Computed values

Q: What does r2SCAN+rVV10 give for hexagonal barium dibromide (space group P-62m)?
A: The Ba–Br nearest-neighbor distance is 3.20 Å.